Calculated properties

According to DFT-r2SCAN, tetragonal Ag1 Ba4 In1 (space group P4/mmm, no. 123) has a nearest-neighbour bond length d(Ba–Ag) of 3.55 angstrom and a nearest-neighbour bond length d(Ba–In) of 3.63 angstrom.
At the DFT-r2SCAN level, monoclinic Cu2 Sr1 Zn2 (space group C2/c, no. 15) shows a CIE L* of 88, an a* coordinate in CIELAB color space of -1, a CIELAB b* of 7 and a CIELAB chroma C* of 7.
According to DFT-r2SCAN, vaterite CaCO₃ (space group C2/c, no. 15) has an E(VB) − E(VB−1) of 0.00 eV.
At the DFT-r2SCAN level, monoclinic Li3 S4 U1 (space group P2/c, no. 13) shows a convex hull distance ΔE_hull of 0.0 meV atom⁻¹, a cohesive energy per atom of 4.35 eV/atom, a ρ of 4.20 g cm⁻³ and a formation energy with SOC of -1.609 eV/atom.